Calculated properties

## Ag1 Ba1 C2 [P4/mmm]
DFT (LDA) results
remark: doubtful
mean Fermi velocity: 2.386 10⁵ m/s

## Al2 Hf1 Rh6 Sc3 [Immm]
DFT-PBEsol results
calculated band gap: 0.00 eV

## Br4 Cl1 I1 Ti2 [Pm], at the lattice parameters of Zr2IClBr4
HSE06+D3(BJ) results
calculated smallest direct gap: 1.727 eV

## Sc1 Zn2 Zr1 [P4/mmm]
SevenNet-0 (machine-learned potential) results
lowest optical phonon at the zone centre (negative if imaginary): 101.1 cm⁻¹

## In1 O8 Sc1 W2 [P-3m1]
DFT-HSE06 results
calculated smallest direct gap: 4.467 eV

## Al2 As1 Sb1 [P-4m2], (001)-plane biaxial strain: -1.2%
SCAN+rVV10 results
energy relative to the unstrained cell: 2.440 meV/atom
mean in-plane stress, positive in tension: -1.263 GPa

## lonsdaleite (C) [P63/mmc]
DFT-HSE06 results
calculated smallest direct gap: 6.354 eV
experimental value: C (diamond, Fd-3m): smallest direct gap 7.4 eV (298 K)

## Ga1 Ge1 Sr1 Zn2 [I4mm]
DFT-HSE06 results
volume: 20.5 Å³ per atom

## Cu6 Ni1 Zn1 [P4/mmm]
DFT-r2SCAN results
calculated band gap: 0.00 eV

## Ca2RuH6 [Fm-3m]
DFT-HSE06 results
calculated band gap: 3.86 eV

## Ag1 Cu4 Pt4 Ti1 [Pmmm]
DFT-PBEsol results
density of states within about 0.2 eV of the Fermi level: 0.513 states/eV per atom

## Al1 As2 Ga2 In1 N2 [Pm], +4.5% (001) biaxial strain, out-of-plane dimension fixed
r2SCAN+SOC results
remark: doubtful: the gap is so narrow that the bands may be crossed or inverted
calculated band gap: 0.03 eV

## Ca1 Sn1 Sr1 [F-43m]
OFR2 results
energy of formation: -0.68 eV per atom

## Fr2RhF5 [P4/mmm]
DFT-r2SCAN results
lattice constant a: 6.753 Å
lattice constant c: 4.063 Å
density: 5.771 g/cm³
mean distance to the nearest neighbour: 2.282 Å
shortest distance from Rh to its first shell of neighbours: 1.980 Å
longest distance from Rh to its first shell of neighbours: 2.031 Å

## Al3 In1 Sb4 [Pmm2], -0.8% strain applied along the [100] axis
DFT-r2SCAN results
remark: without LO-TO splitting
top optical phonon: 332 cm⁻¹

## Cl5 Co1 F1 Sn1 [P1]
DFT-r2SCAN results
remark: doubtful
hole mass (harmonic mean over directions): 4.624 m_e

## Zr2AuGa [Pmmm]
DFT-r2SCAN results
volume: 19.1 Å³ per atom

## B1 C3 Zr3 [P4/mmm]
DFT-HSE06 results
calculated band gap: 0.00 eV

## Al1 Br8 In1 Y2 [P-1], at the lattice parameters of Y2AlInI8
r2SCAN+rVV10 results
remark: without LO-TO splitting
top optical phonon: 207 cm⁻¹

## Pt2 S3 Se3 Ti1 [P3m1], -4.5% (0001) biaxial strain, out-of-plane dimension fixed
rVV10 results
remark: without LO-TO splitting
top optical phonon: 347 cm⁻¹

## Al4 As1 B1 Sb4 [R3m]
DFT-PBEsol results
remark: without LO-TO splitting
top optical phonon: 543 cm⁻¹

## Al1 As1 B3 N3 [Cm]
DFT-r2SCAN results
energy of formation: -0.64 eV per atom

## Li2ZnF4 [I4/mmm]
DFT-PBEsol results
volume: 11.9 Å³ per atom

## Ga1 I1 O6 Pb1 [P312], (0001)-plane biaxial strain: +1%
DFT-r2SCAN results
static permittivity: 17.2

## Co2PtNi [I4/mmm]
DFT-r2SCAN results
lowest optical phonon at the zone centre (negative if imaginary): 137.0 cm⁻¹

## Ag1 In3 Sb2 Te2 [P-4m2], (001)-plane biaxial strain: +1%
DFT-PBEsol results
lowest optical phonon at the zone centre (negative if imaginary): 28.89 cm⁻¹

## Mg1 Se2 Te1 Zn2 [Cm]
PET-OMat-S (machine-learned potential) results
volume: 26.7 Å³ per atom

## ThCr2Si2-type SrCo2Si2, (001)-plane biaxial strain: +0.5%
DFT-r2SCAN results
strain normal to the (001) plane: -0.691 %

## Al4 Pt2 Rh1 Ru1 [P4mm]
DFT-PBEsol results
energy of formation: -0.94 eV per atom

## Cl2 Lu2 Pb1 [R-3m]
r2SCAN+D3(BJ) results
volume: 27.2 Å³ per atom

## NaVCl6 [R-3]
DFT-PBEsol results
lowest optical phonon at the zone centre (negative if imaginary): 50.61 cm⁻¹

## Ta2ZrN3 [P-62c]
DFT (LDA) results
remark: doubtful: it includes the strain energy of another functional's geometry
energy of formation: -1.69 eV per atom